[r²SCAN] YCuOSe in P4/nmm (remark: without LO-TO splitting): top optical phonon = 529 cm⁻¹
[r²SCAN] YNi3 in R-3m (remark: without LO-TO splitting): top optical phonon = 302 cm⁻¹
[r2SCAN+rVV10] C12H16N6Zn in Fddd (remark: without LO-TO splitting): top optical phonon = 3444 cm⁻¹
[r2SCAN+U] Cd2Mn3O8 in C2/m (remark: without LO-TO splitting): top optical phonon = 692 cm⁻¹
[r2SCAN+U] Fe(SeO4)F in P-1 (remark: without LO-TO splitting): top optical phonon = 925 cm⁻¹
[r2SCAN+rVV10] BaLaCuTeSe2 in Cmcm (remark: has imaginary modes; without LO-TO splitting): top optical phonon = 182 cm⁻¹
[r²SCAN] AgSbF6 in Ia-3 (remark: has imaginary modes; without LO-TO splitting): top optical phonon = 638 cm⁻¹
[r²SCAN] SrCa3O4 in Pm-3m (remark: without LO-TO splitting): top optical phonon = 406 cm⁻¹
[r²SCAN] Mg2Pt in I4/mcm (remark: without LO-TO splitting): top optical phonon = 305 cm⁻¹
[r²SCAN] V3N2 in R-3c (remark: without LO-TO splitting): top optical phonon = 648 cm⁻¹
[r²SCAN] CdSeO3 in Pnma (remark: without LO-TO splitting): top optical phonon = 790 cm⁻¹
[r2SCAN+rVV10] MgBeTe2 in P-4m2 (remark: without LO-TO splitting): top optical phonon = 456 cm⁻¹
[r²SCAN] Sr2BiGaO6 in I4/m (remark: has imaginary modes; without LO-TO splitting): top optical phonon = 698 cm⁻¹
[r²SCAN] Ca3Ti2O7 in Imm2 (remark: without LO-TO splitting): top optical phonon = 746 cm⁻¹
[r2SCAN+rVV10] Cu2SiTe3 in Cc (remark: without LO-TO splitting): top optical phonon = 359 cm⁻¹
[r2SCAN+rVV10] Rb3K2AuBi2 in R-3m (remark: without LO-TO splitting): top optical phonon = 143 cm⁻¹
[r²SCAN] GdTa3O9 in P2_1/m (remark: has imaginary modes; without LO-TO splitting): top optical phonon = 961 cm⁻¹
[r²SCAN] Be3Al2Si6O18 beryl (remark: without LO-TO splitting): top optical phonon = 1258 cm⁻¹
[r²SCAN] CuMg14ZnO16 in P4/mmm (remark: without LO-TO splitting): top optical phonon = 626 cm⁻¹
[r2SCAN+rVV10] MgPSe2S in C2/m (remark: without LO-TO splitting): top optical phonon = 559 cm⁻¹
[r²SCAN] CuZnCr4S8 in F-43m (remark: without LO-TO splitting): top optical phonon = 388 cm⁻¹
[r2SCAN+rVV10] Ba2MnScTe5 in Cmc2_1 (remark: without LO-TO splitting): top optical phonon = 224 cm⁻¹
[r²SCAN] L12 TaRh3 (remark: without LO-TO splitting): top optical phonon = 229 cm⁻¹
[r²SCAN] Ba(BF4)2 in R-3m (remark: without LO-TO splitting): top optical phonon = 1122 cm⁻¹
[r2SCAN+U] MgMn5O8 in I-4m2 (remark: without LO-TO splitting): top optical phonon = 658 cm⁻¹
[r²SCAN] sigma-Ta2Al (remark: without LO-TO splitting): top optical phonon = 401 cm⁻¹
[r²SCAN] CuNbTe2 in P2_1/m (remark: without LO-TO splitting): top optical phonon = 252 cm⁻¹
[r²SCAN] Bi3InO7 in C2221 (remark: has imaginary modes; without LO-TO splitting): top optical phonon = 632 cm⁻¹
[r²SCAN] Cu2ZnSiTeSe3 in Cm (remark: without LO-TO splitting): top optical phonon = 390 cm⁻¹
[r²SCAN] kesterite Ag2ZnSnS4 (remark: without LO-TO splitting): top optical phonon = 340 cm⁻¹
[r2SCAN+rVV10] BaAsSe2 in C2 (remark: without LO-TO splitting): top optical phonon = 257 cm⁻¹
[r²SCAN] In2O(PO4) in P-1 (remark: without LO-TO splitting): top optical phonon = 1062 cm⁻¹